Simulation summary

CuInSe3Sr (space group P2_1/m) by r2SCAN+rVV10 -> rms vibrational amplitude of strontium along a single axis at T = 0 K 0.045 Å, rms vibrational amplitude of copper along a single axis at T = 0 K 0.052 Å, rms vibrational amplitude of indium along a single axis at T = 0 K 0.041 Å, rms vibrational amplitude of selenium along a single axis at T = 0 K 0.044 Å